DFT results

Formula & Space group & Case & Method & Remark & Result \\
\hline
borophosphosilicate glass with a 3:2:14 molar ratio of boron to phosphorus to silicon (model composition Si$_{28}$B$_6$P$_4$O$_{75}$) & - & reaction P-O + H2O → P-OH + H-O of one molecule with one P-O bond, at one 1.58 Å bond picked for a low transition state, with the attacked P bonded to 4 O, and the leaving O to 1 P and 1 Si at an angle of 131° to the bond, in the product & r2SCAN+rVV10 & the glass is a bond-switching model & atoms-in-molecules (AIM) charge on the P undergoing attack 3.77 e; atoms-in-molecules (AIM) net charge of the leaving oxygen -1.50 e; Bader charge q of the O from the incoming molecule -1.42 e; QTAIM charge of the transferred H atom 0.69 e \\
clean TiN(100) surface & - & ordered monolayer of the phosphonic acid C4H11O3P (R-PO(OH)2 → RPO3* + H2, R = butyl), 3.74 × 10¹⁴ molecules/cm², 1 per cell & BEEF-vdW on rev-vdW-DF2 geometries & not checked against measurements & monolayer formation energy per molecule from the uncoated substrate and the vapor (negative values favorable) -2.53 eV; bare-substrate work function 3.15 eV \\
clean silicon (001) surface with a 2×1 reconstruction & - & reaction SiHCl3(g) → SiCl3* + H* (dissociative adsorption) at neighbouring atoms of two dimers in one row (bare Si and bare Si), A = 2.36 nm² per surface cell & transition-state theory on HSE06-D3(BJ)//r2SCAN+rVV10 & r2SCAN+rVV10 missed its lab check on barriers; the path was followed in a higher electronic state & base-10 logarithm of the per-site rate (s⁻¹, per free site) of barrier crossing from the gas at 1 Torr and 400 °C 3.5; base-10 logarithm of the per-site rate (s⁻¹, per free site) of barrier crossing from the gas at 1 Torr and 600 °C 3.1; base-10 logarithm of the per-site rate (s⁻¹, per free site) of barrier crossing from the gas at 1 Torr and 800 °C 2.9; base-10 logarithm of the per-site rate (s⁻¹, per free site) of barrier crossing from the gas at 1 Torr and 1000 °C 2.8; log10(k/s⁻¹) from the adsorbed state at 400 °C 10.9; log10(k/s⁻¹) from the adsorbed state at 600 °C 11.2 \\
zinc-blende GaAs & F-43m & S on As's site, charge +1 & r²SCAN & - & onsite force constant Φ$_{ii}$ of the sulfur atom along any direction 6.9 eV/Å² \\
SiI3 adsorbed on Sc/Si-terminated ScSi(010) (axes c < a < b) & - & - & rev-vdW-DF2 & this method missed its lab check; the program warned about an electronic state; some starts fell apart, so it may be short-lived & formation energy referenced to gas-phase HI, SiH$_4$ and H$_2$ -5.04 eV \\
crystalline germanium (Fd-3m) with 3.4×10²⁰ cm⁻³ of boron impurities occupying 0.781% of the lattice sites & - & periodic neutral impurities, r2SCAN lattice of the undoped host, spin-orbit coupling neglected, conduction band minimum taken at the L point & TASK on r2SCAN geometries & not checked against measurements & Fermi-surface band velocity as a fraction of the undoped band's, corrected for folding by the dopant superlattice 0.99; spectral weight of the band crossing E$_F$ after unfolding 99 %; B-projected weight of the band at E$_F$ 0.7 %; wavefunction weight of the undoped band on the replaced atom at k$_F$ 0.8 % \\
Cl on O's site in amorphous In-Ga oxide (In:Ga = 1:2) & - & mean over sites, Fermi level at the conduction band minimum, against ½Cl2 and ½O2 & HSE06 (relaxed in HSE06) & a learned potential made the glass; not checked against measurements; some of its traps are shallow in r2SCAN, and may ionise in a larger cell & E$_{form}$, charge state -1 3.26 eV \\
perovskite-phase BaTiO$_3$ with Zr occupying 6 of the Ti sites in 8 formula units & - & one quasi-random cell, stress-free, space group Cmc21, pseudocubic axes a ≤ b ≤ c, single domain at 0 K and fixed strain & GGA-PBEsol & not checked against measurements; the cell is polar, so this may be a frozen ferroelectric's response & ε$_r$ along b between E = −1 and +1 MV/cm 104; b-axis polarization induced by an electric field of 1 MV/cm 9.10 μC cm⁻²; energy storage density at 1 MV/cm along b 4.12 J/cm³ \\